Calculated properties

the gas-phase dissociative electron attachment e⁻ + SiH2MeCl → SiH2Me⁻ + Cl by r²SCAN-D4//ωB97X-D3(BJ) (remark: not checked against measurements) → thermochemical threshold energy at 0 K 3.72 eV